First-principles data

Calculations on orthorhombic Pd₂B (#58) (uniaxial strain ε = -1% along [001]) with HSEsol yield a calculated energy band gap of 0.00 eV.
With DFT-PBEsol, we obtain for VMo5Ge2 (P-4m2) (on the lattice of TiMo5Ge2) a N(E) within ~0.2 eV of E_F of 0.537 states/eV per atom.